[PET-OMAD-S (machine-learned potential)] ordered In0.5Al0.5P0.5As0.5 [P3m1]: formation energy = -0.31 eV/atom